According to PW6B95-D3(BJ)//ωB97X-D3(BJ), the reactant complex of the gas-phase oxidative addition Ru(CH3)Cp(CO) + HI → RuH(CH3)CpI(CO) (singlet) (remark: not checked against measurements) has an enthalpy at 298 K relative to the separated reactants of -71.2 kJ/mol.

At the ωB97M-V//ωB97X-D3(BJ) level, the reactant complex of the gas-phase insertion WH2Cp2 + SiH2 → WH(SiH3)Cp2 (singlet) (remark: not checked against measurements) shows an enthalpy at 298 K relative to the separated reactants of -96.5 kJ/mol.

At the r2SCAN-D4//ωB97X-D3(BJ) level, the reactant complex of the gas-phase silylation GaF3 + Si2H6 → Ga(SiH3)F2 + SiH3F (singlet) (remark: not checked against measurements) shows an enthalpy at 298 K relative to the separated reactants of -45.0 kJ/mol.

At the PW6B95-D3(BJ)//ωB97X-D3(BJ) level, the post-reactive complex for ZnCl2 + AlH(CH3)2 → ZnHCl + Al(CH3)2Cl (ligand exchange, gas phase) (singlet) (remark: not checked against measurements) shows an enthalpy at 298 K relative to the separated reactants of -170.0 kJ/mol.

At the r2SCAN-D4//ωB97X-D3(BJ) level, the post-reactive complex for PtCl2(CO)2 + Zn(C2H5)2 → Pt(C2H5)Cl(CO)2 + Zn(C2H5)Cl (ligand exchange, gas phase) (singlet) (remark: not checked against measurements) shows an enthalpy at 298 K relative to the separated reactants of -154.4 kJ/mol.

According to ωB97M-V//ωB97X-D3(BJ), the reactant complex of the gas-phase protolysis Al(C2H5)3 + N2H4 → Al(NH2NH)(C2H5)2 + C2H6 (singlet) (remark: not checked against measurements) has an enthalpy at 298 K relative to the separated reactants of -106.4 kJ/mol.

At the PBE0-D3(BJ)//ωB97X-D3(BJ) level, the pre-reaction complex of the gas-phase reaction MoOF4 + SiH(OSiH3)3 → Mo(Si(OSiH3)3)(OH)F4 (singlet; second reactant: a molecular model of a hydride; surface modeled: silica) (remark: not checked against measurements) shows an enthalpy at 298 K relative to the separated reactants of -50.9 kJ/mol.

At the PW6B95-D3(BJ)//ωB97X-D3(BJ) level, the product complex of the gas-phase silylation ScCp2Cl + SiH4 → Sc(SiH3)Cp2 + HCl (singlet) (remark: not checked against measurements) shows an enthalpy at 298 K relative to the separated reactants of 151.5 kJ/mol.

According to ωB97M-V//ωB97X-D3(BJ), an intermediate of the gas-phase ligand exchange In(CH3)3 + Al(CH3)2Cl → In(CH3)2Cl + Al(CH3)3 (singlet, with both the old and the new bonds) (remark: not checked against measurements) has an enthalpy at 298 K relative to the separated reactants of -81.7 kJ/mol.

According to PW6B95-D3(BJ)//ωB97X-D3(BJ) (ωB97X-V for some structures), an intermediate of the gas-phase ligand exchange Ni(tmeda)Cl2 + BH3 → NiH(tmeda)Cl + BH2Cl (triplet, with both the old and the new bonds; tmeda: tetramethylethylenediamine) (remark: not checked against measurements) has an enthalpy at 298 K relative to the separated reactants of -94.8 kJ/mol.

At the PW6B95-D3(BJ)//ωB97X-D3(BJ) level, the reactant complex of the gas-phase protolysis TiF4 + N2H4 → Ti(NH2NH)F3 + HF (singlet) (remark: not checked against measurements) shows an enthalpy at 298 K relative to the separated reactants of -77.3 kJ/mol.

At the r2SCAN-D4//ωB97X-D3(BJ) level, an intermediate of the gas-phase ligand exchange Pt(MeCp)(CH3)3 + AlH3 → PtH(CH3)3 + AlH2(MeCp) (singlet, with both the old and the new bonds) (remark: not checked against measurements) shows an enthalpy at 298 K relative to the separated reactants of -146.1 kJ/mol.

According to PBE0-D3(BJ)//ωB97X-D3(BJ), the reactant complex of the gas-phase reaction Al(CH3CH(CH3)O)(CH3)2 + HOSiH2OSiH2OH → Al(OSiH2OSiH2OH)(CH3)2 + CH3CH(CH3)OH (singlet; path: proton relay through the neighboring OH; second reactant: a molecular model of a pair of neighbouring silanols; surface modeled: silica) (remark: not checked against measurements) has an enthalpy at 298 K relative to the separated reactants of -114.2 kJ/mol.

At the PBE0-D3(BJ)//ωB97X-D3(BJ) level, the entrance-channel complex of the protolysis AlCl3(g) + CH3CH(CH3)OH(g) → Al(CH3CH(CH3)O)Cl2(g) + HCl(g) (singlet) (remark: not checked against measurements) shows an enthalpy at 298 K relative to the separated reactants of -141.7 kJ/mol.

At the ωB97M-V//ωB97X-D3(BJ) level, an intermediate minimum on the potential energy surface for the gas-phase ligand exchange TaBr5 + AlH3 → TaHBr4 + AlH2Br (singlet, with both the old and the new bonds) (remark: not checked against measurements) shows an enthalpy at 298 K relative to the separated reactants of -131.4 kJ/mol.

At the PW6B95-D3(BJ)//ωB97X-D3(BJ) level, the post-reactive complex for Al(CH3)2Cl + BH3 → AlH(CH3)Cl + BH2CH3 (ligand exchange, gas phase) (singlet) (remark: not checked against measurements) shows an enthalpy at 298 K relative to the separated reactants of -149.9 kJ/mol.

At the PW6B95-D3(BJ)//ωB97X-D3(BJ) level, the initial complex formed between TaBr5 and SiH2 in the gas phase en route to the insertion product Ta(SiH2Br)Br4 (singlet) (remark: not checked against measurements) shows an enthalpy at 298 K relative to the separated reactants of -132.7 kJ/mol.

According to ωB97M-V//ωB97X-D3(BJ), an intermediate minimum on the potential energy surface for the gas-phase ligand exchange Al(CH3)2Cl + AlH3 → AlH(CH3)2 + AlH2Cl (singlet, with both the old and the new bonds) (remark: not checked against measurements) has an enthalpy at 298 K relative to the separated reactants of -128.9 kJ/mol.

According to ωB97M-V//ωB97X-D3(BJ), the precursor complex in the gas-phase ligand metathesis of Nb(CH3)3Cl2 with AlH3 giving NbH(CH3)2Cl2 and AlH2(CH3) (singlet) (remark: not checked against measurements) has an enthalpy at 298 K relative to the separated reactants of -102.5 kJ/mol.

At the ωB97M-V//ωB97X-D3(BJ) (ωB97X-V for some structures) level, the precursor complex in the gas-phase ligand metathesis of MoOF4 with Al(CH3)2Cl giving MoOClF3 and Al(CH3)2F (singlet) (remark: not checked against measurements) shows an enthalpy at 298 K relative to the separated reactants of -59.0 kJ/mol.

At the ωB97M-V//ωB97X-D3(BJ) level, the complex of Ni(CH2CHCH2)(SiH3) with CH3CHCH2 resulting from gas-phase silyl group transfer between Ni(CH2CHCH2)2 and SiH4 (singlet) (remark: not checked against measurements) shows an enthalpy at 298 K relative to the separated reactants of -55.8 kJ/mol.

At the ωB97M-V//ωB97X-D3(BJ) level, the initial complex formed between InCl3 and SiF2 in the gas phase en route to the insertion product In(SiClF2)Cl2 (singlet) (remark: not checked against measurements) shows an enthalpy at 298 K relative to the separated reactants of -51.5 kJ/mol.

According to r2SCAN-D4//ωB97X-D3(BJ), the complex between the products Al(CH3)2(OH) and Si(CH3)(OSiH3)3 of the gas-phase reaction of Al(CH3)3 with Si(OH)(OSiH3)3 (singlet; second reactant: a molecular model of a lone silanol; surface modeled: silica) (remark: not checked against measurements) has an enthalpy at 298 K relative to the separated reactants of -122.1 kJ/mol.

According to r2SCAN-D4//ωB97X-D3(BJ), an intermediate of the gas-phase silylation WH2Cp2 + SiH4 → WH2(SiH3)Cp + CpH (singlet, whose only reacting bonds are the old W-C and the new W-Si) (remark: not checked against measurements; strong spin-orbit coupling is left out) has an enthalpy at 298 K relative to the separated reactants of 77.5 kJ/mol.

At the PW6B95-D3(BJ)//ωB97X-D3(BJ) level, the precursor complex in the gas-phase ligand metathesis of MoCl5 with Al(CH3)3 giving Mo(CH3)Cl4 and Al(CH3)2Cl (doublet) (remark: not checked against measurements) shows an enthalpy at 298 K relative to the separated reactants of -38.7 kJ/mol.

At the PW6B95-D3(BJ)//ωB97X-D3(BJ) level, the reactant complex of the gas-phase reaction Hf(CH3O)3Cp + Si(NH2)4 → Hf(CH3O)3(NH2) + Si(NH2)3(cyclo[CHCHCHCHCH]) (singlet; second reactant: a molecular model of an amino group; surface modeled: silicon nitride) (remark: not checked against measurements) shows an enthalpy at 298 K relative to the separated reactants of -53.8 kJ/mol.

At the PW6B95-D3(BJ)//ωB97X-D3(BJ) level, the product complex of the gas-phase abstraction Ir(MeCp)(chd) + O → Ir(cyclo[C(CH2)CHCHCHCH])(chd) + OH (triplet; chd: 1,3-cyclohexadiene) (remark: not checked against measurements) shows an enthalpy at 298 K relative to the separated reactants of -125.5 kJ/mol.

At the PBE0-D3(BJ)//ωB97X-D3(BJ) level, the reactant complex of the gas-phase ligand exchange NbF5 + SiH(CH3)3 → NbHF4 + SiF(CH3)3 (singlet) (remark: not checked against measurements) shows an enthalpy at 298 K relative to the separated reactants of -35.7 kJ/mol.

According to r2SCAN-D4//ωB97X-D3(BJ), the reactant complex of the gas-phase reaction RuCp2 + Si(OH)3(Si(OH)3) → Ru(Si(OH)3)Cp + Si(OH)3(cyclo[CHCHCHCHCH]) (singlet; second reactant: a molecular model of an oxygen vacancy, which is an Si-Si bond; surface modeled: silica) (remark: not checked against measurements) has an enthalpy at 298 K relative to the separated reactants of -42.4 kJ/mol.

At the PBE0-D3(BJ)//ωB97X-D3(BJ) level, an intermediate of the gas-phase ligand exchange HfCl4 + Al(CH3)3 → Hf(CH3)Cl3 + Al(CH3)2Cl (singlet, with both the old and the new bonds) (remark: not checked against measurements) shows an enthalpy at 298 K relative to the separated reactants of -75.2 kJ/mol.

At the PW6B95-D3(BJ)//ωB97X-D3(BJ) level, the reactant complex of the gas-phase protolysis MoH2Cp2 + HCOOH → MoH(HCOO)Cp2 + H2 (singlet) (remark: not checked against measurements) shows an enthalpy at 298 K relative to the separated reactants of -37.5 kJ/mol.

According to PBE0-D3(BJ)//ωB97X-D3(BJ), the reactant complex of the gas-phase reaction Mo(MeCp)(CO)(NO) + Si(NH2)4 → MoH(NHSi(NH2)3)(MeCp)(CO)(NO) (singlet; second reactant: a molecular model of an amino group; surface modeled: silicon nitride) (remark: not checked against measurements) has an enthalpy at 298 K relative to the separated reactants of -157.9 kJ/mol.